an O vacancy near the interface of orthorhombic Hf0.5Zr0.5O2(100) on amorphous SiO2, 0.3 Å into the orthorhombic Hf0.5Zr0.5O2 from interface 1, at a site bonded to 1 Hf + 1 Si + 1 Zr by HSE06 (remark: one site in one model; a metastable level; this method missed its lab check; includes rebonding) → vertical level above valence band of orthorhombic Hf0.5Zr0.5O2 (charge +1 to +2) 2.82 eV, E(q = +2, geometry of q = +1) − E(q = +2, relaxed geometry) 1.82 eV, mass-weighted displacement ΔQ between charge states +2 and +1 8.3 amu^½ Å